DFT results

| compound | space group | functional | result |
|---|---|---|---|
| PaPdKTe3 | Cmcm, No. 63 | r2SCAN+rVV10 | field gradient Vzz (K) -0.26 ×10²¹ V/m²; field gradient's asymmetry (K) 0.81; quadrupole coupling size (K) 0.377 MHz; highest NQR line (K) 0.208 MHz |
| FeNi3 | Pmmn | DFT (r2SCAN) | shear modulus 96.9 GPa; Young's modulus 252 GPa; Poisson ratio 0.30; density 8.89 g/cm³; hydrostatic bulk modulus 210 GPa; universal anisotropy index 0.18 |
| In2Pd5Ba | Immm, No. 71 | DFT (r2SCAN) | colour CIELAB (L*) 81; colour CIELAB (a*) 2; colour CIELAB (b*) 2; colour CIELAB (C*) 2 |
| TiCrTlCl6 | C2/c, No. 15 | r2SCAN+U+rVV10 | field gradient Vzz (Ti) 7.20 ×10²¹ V/m²; field gradient's asymmetry (Ti) 0.24; quadrupole coupling size (Ti) 43.0 MHz; highest NQR line (Ti) 9.16 MHz |
| MoW2Te6 | P-6m2, No. 187 | r2SCAN+rVV10 | theoretical least direct gap slope with log volume -1.03 eV; hydrostatic bulk modulus 29.6 GPa |
| Ni2PdSn | Fm-3m | DFT (r2SCAN) | interband ε2 (0.5 eV) 18; interband ε2 (0.75 eV) 19; interband ε2 (1 eV) 18; interband ε2 (1.25 eV) 17; interband ε2 (1.5 eV) 17; interband ε2 (2 eV) 13 |
| CrCa2O4Cl | Pbcm, No. 57 | r2SCAN+U | hole mass (along b) 15 m_e; hole mass (along c) 28 m_e; hole mass (along a) 31 m_e |
| Cu2La2O2TeS | P4mm, No. 99 | r2SCAN shifted to the HSE06 gap | theoretical onset above band gap 0.14 eV; onset of direct absorption at 10 per μm 3.25 eV; direct absorption at 589 nm 0.00 per μm; efficiency of an ideal solar cell 0.5 μm thick by direct absorption 12.7 % |
| YIrPtSi2 | P4/nmm | DFT (r2SCAN) | permittivity at 633 nm (ε1) 4.7; permittivity at 633 nm (ε2) 14 |
| Sn2Nb3ScC2 | P3m1, No. 156 | DFT (r2SCAN) | field gradient Vzz (Sc) 1.77 ×10²¹ V/m²; field gradient's asymmetry (Sc) 0.00; quadrupole coupling size (Sc) 9.41 MHz; highest NQR line (Sc) 2.02 MHz |
| Cd2KCs3Cl8 | P-3m1, No. 164 | r2SCAN+rVV10 shifted to the HSE06 gap | refractive index at long wavelengths 1.62; electronic permittivity 2.63; refractive index at 589 nm 1.64; birefringence at long wavelengths 0.046; birefringence at 589 nm 0.050; Abbe number 43 |
| Fe2CoPdN | P4/mmm | DFT (r2SCAN) | interband ε2 (0.5 eV) 26; interband ε2 (0.75 eV) 22; interband ε2 (1 eV) 27; interband ε2 (1.25 eV) 29; interband ε2 (1.5 eV) 26; interband ε2 (2 eV) 17 |
| Ni5Mg3O8 | R-3m, No. 166 | r2SCAN+U | mean electron effective mass 1.70 m_e |
| Ba2SnSe2S2 | P21/m | r2SCAN+rVV10 | mean electron effective mass 0.49 m_e |
| PtScGe | P-62m, No. 189 | DFT (r2SCAN) | absorption of a small sphere in water (400 to 700 nm) 10 μm²/μm³; absorption of a small sphere in water (700 to 1350 nm) 3.3 μm²/μm³ |
| HgNaKSe2 | P2/c, No. 13 | r2SCAN+rVV10 shifted to the HSE06 gap | refractive index at long wavelengths 2.14; electronic permittivity 4.57; refractive index at 589 nm 2.28; birefringence at long wavelengths 0.321; birefringence at 589 nm 0.388; Abbe number 10 |